Computed values

rev-vdW-DF2 gives Hf(CH3O)(MeCp)2(CH3)(NH2) adsorbed on Hf/N-terminated HfN(100) (remark: the program warned about an electronic state; some starts fell apart, so it may be short-lived) a shortest adsorbate-to-substrate C–Hf bond distance of 2.63 Å, a shortest adsorbate-to-substrate H–Hf bond distance of 2.12 Å, a shortest adsorbate-to-substrate O–Hf bond distance of 2.29 Å, a shortest adsorbate-to-substrate N–Hf bond distance of 2.35 Å, a length of the longest Hf-C bond within the adsorbed species of 2.58 Å and a longest C-C bond length in the adsorbate of 1.50 Å. r2SCAN+rVV10 predicts that CO2(ads) on bare monoclinic-phase HfO2(-111) (coverage 0.76 per nm², intact) has a shortest C(adsorbate)-Hf(surface) bond length of 2.52 Å, a shortest O(adsorbate)-Hf(surface) bond length of 2.20 Å, a shortest C(adsorbate)-O(surface) bond length of 1.33 Å and a largest change in d(C–O) from the free to the adsorbed molecule of 0.108 Å. rev-vdW-DF2 predicts that CH2N on Si-terminated HfSi(210) (b < c < a setting) has a shortest adsorbate-to-substrate C–Hf bond distance of 2.33 Å, a shortest adsorbate-to-substrate N–Si bond distance of 1.82 Å, a shortest adsorbate-to-substrate N–Hf bond distance of 2.15 Å, a C–H bond length in the adsorbate of 1.10 Å and a C–N bond length in the adsorbate of 1.41 Å.